Within HSE, the V_O–Al_Hf complex in monoclinic HfZrO4 (hafnium zirconate) (space group Pc, #7) (polar orthorhombic phase, Hf and Zr in alternate (001) planes, charge +2, spin 1/2, on the O site with 2 Hf and 2 Zr at a mean 2.19 Å, about C1 symmetry, nucleus: Zr with 6 O at 2.01 to 2.23 Å, 3.22 Å from the atom with the most spin) (remark: the isotropic part is numerically unsure by about 3 MHz; the isotropic part lacks core polarization) is found to have an isotropic ⁹¹Zr HFCC of 3.18 MHz.

Within HSE, the N_i defect in monoclinic zirconium(IV) oxide (space group P21/c, #14) (charge 0, spin 1/2, about C1 symmetry, nucleus: Zr with 7 O at 2.10 to 2.32 Å and 1 N at 2.20 Å, 2.2 Å from the atom with the most spin) (remark: this charge is never the stable one; the isotropic part is numerically unsure by about 3 MHz; the isotropic part lacks core polarization) is found to have an isotropic ⁹¹Zr HFCC of 5.28 MHz.